An O atom (bonded to 1 In, 1 Ga and 1 Zn; 3.22 Å from the defect) at an O vacancy (charge +2; the missing O was bonded to 1 In and 3 Zn; nearest metals Zn at 1.9 Å, Zn at 2.4 Å, Zn at 2.4 Å, In at 2.6 Å and Zn at 3.1 Å) in amorphous InGaZnO_x (In/Ga/Zn molar ratio 2/1/2) was studied in HSE06 on r2SCAN geometries (remark: such values missed their lab check; a learned potential made the glass), where its quadrupole coupling C_Q of ¹⁷O equals 5.05 MHz.
Within LAK on r2SCAN geometries, an O atom (bonded to 3 Ga; 3.51 Å from the defect) at interstitial H (charge -1; as a hydroxyl; nearest metals Zn at 2.5 Å, Zn at 2.5 Å, Ga at 2.6 Å, Ga at 2.6 Å and Ga at 2.9 Å) in amorphous In-Ga-Zn oxide (In:Ga:Zn = 1:2:1) (remark: such values missed their lab check; a learned potential made the glass; metals trap two of the electrons, and in HSE06 such forms are almost never as stable as charge +1; includes a lasting rearrangement of the glass) is found to have a quadrupole coupling C_Q of ¹⁷O of 4.63 MHz.
Within r2SCAN with semicore states, an O atom (bonded to 4 In at 2.13 to 2.23 Å) in amorphous In-Zn oxide (In:Zn = 5:1) (defect-free, quenched sample 5) (remark: such values missed their lab check; a learned potential made the glass) is found to have a quadrupole coupling C_Q of ¹⁷O of 2.06 MHz.
Within r2SCAN with semicore states, an O atom (bonded to 3 In and 1 Zn at 1.94 to 2.35 Å) (the lower in coupling of 2 such) in amorphous indium-zinc oxide (2:1 In:Zn) (defect-free, melt-quenched sample 3) (remark: such values missed their lab check; a learned potential made the glass) is found to have a quadrupole coupling C_Q of ¹⁷O of 0.56 MHz.
An O atom (bonded to 1 In, 1 Ga and 1 Zn at 1.83 to 2.15 Å) (the lower in coupling of 2 such) in a-InGaZnO4 obtained at a quenching rate of 3 K ps⁻¹ (defect-free, melt-quenched sample 6) was studied in r2SCAN with semicore states (remark: such values missed their lab check; a learned potential made the glass), where its quadrupole coupling C_Q of ¹⁷O equals 4.41 MHz.
Within DFT (r2SCAN), an O atom (bonded to 4 In; 2.80 Å from the defect) at an O vacancy holding two H (charge 0; as two H on metals; the missing O was bonded to 4 In; nearest metals In at 2.1 Å, In at 2.2 Å, In at 2.3 Å, In at 2.4 Å and Ga at 3.2 Å) in amorphous In-Ga-Zn oxide (In:Ga:Zn = 4:1:1) (remark: such values missed their lab check; a learned potential made the glass; the sign means little, as η is near 1) is found to have a quadrupole coupling C_Q of ¹⁷O of -2.73 MHz and a field-gradient asymmetry η of 0.98.
An O atom (bonded to 3 In at 2.08 to 2.13 Å) in amorphous In-Ga oxide (In:Ga = 1:1) (defect-free, quenched sample 7) was studied in r2SCAN with semicore states (remark: such values missed their lab check; a learned potential made the glass), where its quadrupole coupling C_Q of ¹⁷O equals 5.97 MHz.
An O atom (bonded to 1 In, 1 Ga and 1 Zn at 1.81 to 2.16 Å) in amorphous InGaZnO_x (In/Ga/Zn molar ratio 1/3/2) (defect-free, melt-quenched sample 6) was studied in r2SCAN with semicore states (remark: such values missed their lab check; a learned potential made the glass), where its quadrupole coupling C_Q of ¹⁷O equals 5.22 MHz.